DFT results

According to PBE0-D3(BJ) on r²SCAN+rVV10 geometries, one triplet O2 molecule in amorphous SiO2 of low density (at one cell's bottleneck, in a ring of 9 Si and 9 O atoms, centred 2.63 Å from the nearest atom of the undisturbed glass, closest contact O to O 2.74 Å) (remark: not checked against measurements; the glass is a bond-switching model; the search can miss sites where the gas takes an electron or reacts) has an overall permeation barrier along the optimal minimum-energy path (MEP) through the glass, referenced to the isolated gas species of -0.05 eV and a bottleneck energy of the easiest diffusion path through the glass, relative to the most stable site of 0.15 eV.

According to PBE0-D3(BJ) on r²SCAN+rVV10 geometries, one Kr atom in porous OSG (SiCOH) network of composition Si27C18O45H54 with three Si atoms for every two methyl groups (at the migration bottleneck of one glass model, centred 2.69 Å from the nearest atom before gas insertion, tightest contact 2.78 Å from guest Kr to host H) (remark: not checked against measurements; the glass is a bond-switching model) has an overall permeation barrier along the optimal minimum-energy path (MEP) through the glass, referenced to the isolated gas species of -0.13 eV and a bottleneck energy of the easiest diffusion path through the glass, relative to the most stable site of 0.12 eV.